Compound & Space group & System & Theory & Result & measured \\
\hline
GdCu8Mg3Si4PTe3Se12 & No. 6 & - & HSEsol & density ρ 5.05 g/cm³; decomposition energy (negative if stable) 72 meV per atom & - \\
AgIn15Mo8O48 & No. 8 & - & r2SCANh & density ρ 6.38 g/cm³ & - \\
Ca3PbSe4 & No. 139 & - & r2SCAN+rVV10 & density ρ 5.00 g/cm³; decomposition energy (negative if stable) 14 meV per atom; E_coh 4.48 eV per atom & - \\
W33C46 & P321 & - & DFT (r2SCAN) & density ρ 14.31 g/cm³; decomposition energy (negative if stable) 187 meV per atom; E_coh 7.72 eV per atom; electronic DOS g(E_F) 0.16 per eV per atom & - \\
TaGe2 & No. 180 & - & hybrid DFT (HSE06) & density ρ 11.31 g/cm³; decomposition energy (negative if stable) -18 meV per atom & density = 11.392 g/cm³ (CrSi2 type, X-ray density) \\
Sr5V3O13 & P63/m & - & DFT (r2SCAN) & density ρ 4.07 g/cm³; decomposition energy (negative if stable) 20 meV per atom; E_coh 5.89 eV per atom & - \\
Mg7MnO8 & No. 225 & - & r2SCAN+U & density ρ 3.84 g/cm³; decomposition energy (negative if stable) 15 meV per atom & - \\
Y5Te6 & No. 166 & no spin & r2SCAN+rVV10 & density ρ 5.82 g/cm³; E_coh 4.91 eV per atom; electronic DOS g(E_F) 0.417 per eV per atom & - \\
BiNi4O8 & No. 166 & - & DFT (r2SCAN) & density ρ 5.99 g/cm³; E_coh 4.37 eV per atom & - \\
AcCo2Si2 & No. 62 & - & DFT (r2SCAN) & density ρ 7.56 g/cm³; decomposition energy (negative if stable) 92 meV per atom; E_coh 4.95 eV per atom; electronic DOS g(E_F) 0.55 per eV per atom & - \\
TaAu4Al & No. 65 & - & DFT (r2SCAN) & density ρ 16.23 g/cm³; E_coh 4.34 eV per atom; electronic DOS g(E_F) 0.367 per eV per atom & - \\
NiIrSb2 & No. 58 & - & r2SCAN+rVV10 & density ρ 11.26 g/cm³; decomposition energy (negative if stable) 32 meV per atom; E_coh 4.81 eV per atom; electronic DOS g(E_F) 0.40 per eV per atom & - \\
LiBaAs & No. 187 & - & DFT (r2SCAN) & density ρ 4.46 g/cm³; decomposition energy (negative if stable) 44 meV per atom; E_coh 3.30 eV per atom & - \\
La2NdO4 & P3m1 & - & DFT (r2SCAN) & density ρ 5.73 g/cm³ & - \\
CrB-type ThIr & - & - & DFT (r2SCAN) & density ρ 15.02 g/cm³; decomposition energy (negative if stable) -181 meV per atom; E_coh 7.62 eV per atom; electronic DOS g(E_F) 0.59 per eV per atom & - \\
Ta3Nb2V2S2 & No. 139 & - & DFT (r2SCAN) & density ρ 9.72 g/cm³; E_coh 6.23 eV per atom; electronic DOS g(E_F) 0.71 per eV per atom & - \\